Calculated properties

Sn2Si3C4Ge (I-4m2)
functional: HSE06
formation energy per atom: 0.4 eV atom⁻¹